DFT results

DFT (LDA) run on CdCN2 [R-3m], Pb substitutional on Cd, on 1 of 13 sublattice sites (remark: doubtful: it includes the strain energy of another functional's geometry) finished: substitution energy = 0.4 eV
PET-OMat-S (machine-learned potential) run on WNi6Ga [P4/mmm], In substitutional on Ga, on 1 of 4 sublattice sites finished: substitution energy = 0.9 eV
DFT-PBEsol run on La3Rh9P2 [P-3m1], As substitutional on P, on 1 of 4 sublattice sites finished: substitution energy = 1.4 eV
DFT-PBEsol run on Ga3AlSeTe5 [Cm], S substitutional on Se, on 1 of 5 sublattice sites finished: substitution energy = -0.2 eV
DFT-r2SCAN run on BaMgPt2Al [I-4m2], Fe substitutional on Pt, on 1 of 10 sublattice sites finished: substitution energy = 3.2 eV
MACE-MPA-0 (machine-learned potential) run on BaPbHf2O6 [Amm2], Nb substitutional on Hf, on 1 of 6 sublattice sites finished: substitution energy = 2.8 eV
PET-OMat-S (machine-learned potential) run on Hg6SSe2Te3 [P1], I substitutional on Te (site 1 of 3), on 1 of 9 sublattice sites finished: substitution energy = -0.4 eV
DFT-HSE06 run on BaIn4Ga3 [P4/mmm], Sr substituting for Ba, 1 in 4 finished: substitution energy = 0.5 eV